DFT results

MgZn2-type Na2K
functional: PET-OMAD-S (machine-learned potential)
lowest ω_opt(Γ) (< 0 if imaginary): 32.28 1/cm